We ran PBE+D3(BJ) on AlB5N6 (space group R32) (+0.8% uniaxial strain along [11-20]) and found that its unit-cell edge length a is 4.527 Å, its lattice parameter c is 19.28 Å, its calculated density is 2.390 g cm⁻³, its average nearest-neighbour interatomic distance is 1.488 Å, its shortest center-to-vertex distance in the B coordination polyhedron is 1.413 Å and its longest center-to-vertex distance in the B coordination polyhedron is 1.520 Å.

When La2Ni9Al (space group Cmmm) is calculated with DFT-PBE, the unit-cell edge length a is 5.043 Å, the lattice constant b is 8.607 Å and the lattice parameter c is 8.035 Å.

We ran DFT-r2SCAN on PbBiFeTiO6 (space group Imm2) and found that its unit-cell edge length a is 5.386 Å, its lattice constant b is 5.397 Å, its lattice parameter c is 9.170 Å, its calculated density is 7.673 g cm⁻³, its average nearest-neighbour interatomic distance is 1.980 Å and its shortest center-to-vertex distance in the Bi coordination polyhedron is 2.274 Å.

When LiFeHf2O6 (space group Pmm2) (at 8 GPa) is calculated with DFT-r2SCAN, the unit-cell edge length a is 3.418 Å, the lattice constant b is 8.666 Å, the lattice parameter c is 3.935 Å, the calculated density is 7.349 g cm⁻³, the average nearest-neighbour interatomic distance is 1.981 Å and the Hf-site bond length averaged over the 6 nearest neighbours is 2.130 Å.

When FeCo9 (space group Amm2) (at 6 GPa) is calculated with DFT-PBE, the unit-cell edge length a is 4.023 Å, the lattice constant b is 2.476 Å, the lattice parameter c is 21.41 Å, the calculated density is 9.128 g cm⁻³, the average nearest-neighbour interatomic distance is 2.461 Å and the shortest center-to-vertex distance in the Fe coordination polyhedron is 2.472 Å.

When CoNiSi4 (space group C2/m) (+3% biaxial strain in the (001) plane) is calculated with DFT (LDA), the unit-cell edge length a is 12.82 Å, the lattice constant b is 3.863 Å, the lattice parameter c is 6.357 Å, the calculated density is 4.956 g cm⁻³, the average nearest-neighbour interatomic distance is 2.301 Å and the shortest center-to-vertex distance in the Co coordination polyhedron is 2.277 Å.

We ran DFT-PBEsol on Si6Ge5Sn (space group P3m1) (+2% uniaxial strain along [0001]) and found that its unit-cell edge length a is 3.955 Å, its lattice parameter c is 19.94 Å, its calculated density is 3.997 g cm⁻³, its average nearest-neighbour interatomic distance is 2.429 Å, its shortest center-to-vertex distance in the Ge coordination polyhedron is 2.425 Å and its longest center-to-vertex distance in the Ge coordination polyhedron is 2.553 Å.

We ran DFT-PBE on TiZr2O6 (space group Immm) (at 3 GPa) and found that its unit-cell edge length a is 3.562 Å, its lattice constant b is 5.008 Å, its lattice parameter c is 10.56 Å, its calculated density is 5.756 g cm⁻³, its average nearest-neighbour interatomic distance is 2.128 Å and its shortest center-to-vertex distance in the Zr coordination polyhedron is 2.173 Å.

We ran DFT-PBEsol on ordered Sn0.375Ge0.625 (space group P3m1) and found that its unit-cell edge length a is 4.226 Å, its lattice parameter c is 14.03 Å, its calculated density is 5.506 g cm⁻³, its average nearest-neighbour interatomic distance is 2.572 Å, its shortest center-to-vertex distance in the Ge coordination polyhedron is 2.499 Å and its longest center-to-vertex distance in the Ge coordination polyhedron is 2.644 Å.

When Mn2BiCl (space group P3m1) (at 1.5 GPa) is calculated with DFT-PBE, the unit-cell edge length a is 4.057 Å, the lattice parameter c is 6.395 Å, the calculated density is 6.455 g cm⁻³, the average nearest-neighbour interatomic distance is 2.815 Å, the shortest center-to-vertex distance in the Bi coordination polyhedron is 2.793 Å and the longest center-to-vertex distance in the Bi coordination polyhedron is 2.794 Å.

We ran DFT-PBE on Cu2InGaO4 (space group Pnnm) (-1% biaxial strain in the (100) plane) and found that its unit-cell edge length a is 5.598 Å, its lattice constant b is 11.49 Å, its lattice parameter c is 3.155 Å, its calculated density is 6.150 g cm⁻³, its average nearest-neighbour interatomic distance is 1.908 Å and its shortest center-to-vertex distance in the Cu coordination polyhedron is 1.844 Å.

When Li3Fe3NbO8 (space group R-3m) (-0.75% uniaxial strain along [0001]) is calculated with DFT-PBE, the unit-cell edge length a is 6.036 Å, the lattice parameter c is 14.80 Å, the calculated density is 4.367 g cm⁻³, the average nearest-neighbour interatomic distance is 2.054 Å, the shortest center-to-vertex distance in the Nb coordination polyhedron is 1.994 Å and the longest center-to-vertex distance in the Nb coordination polyhedron is 1.994 Å.

We ran DFT-PBE on ZrFe4Sb2 (space group P42/mnm) and found that its unit-cell edge length a is 7.247 Å and its lattice parameter c is 4.268 Å.

We ran DFT-PBEsol on ordered Ta0.5Nb0.5Co2 (space group F-43m) and found that its unit-cell edge length a is 6.653 Å, its calculated density is 11.49 g cm⁻³, its average nearest-neighbour interatomic distance is 2.485 Å, its shortest center-to-vertex distance in the Nb coordination polyhedron is 2.759 Å and its longest center-to-vertex distance in the Nb coordination polyhedron is 2.881 Å.

When In2SeS (space group P-6m2) (+0.8% biaxial strain in the (0001) plane) is calculated with PBE+D3(BJ), the unit-cell edge length a is 3.976 Å, the lattice parameter c is 16.33 Å, the calculated density is 5.061 g cm⁻³, the average nearest-neighbour interatomic distance is 2.599 Å, the shortest center-to-vertex distance in the In coordination polyhedron is 2.555 Å and the longest center-to-vertex distance in the In coordination polyhedron is 2.793 Å.

We ran DFT-PBE on IrPtSi2 (space group P21/m) (-1.5% biaxial strain in the (001) plane) and found that its unit-cell edge length a is 5.391 Å, its lattice constant b is 3.526 Å, its lattice parameter c is 6.174 Å, its calculated density is 12.55 g cm⁻³, its average nearest-neighbour interatomic distance is 2.417 Å and its shortest center-to-vertex distance in the Ir coordination polyhedron is 2.403 Å.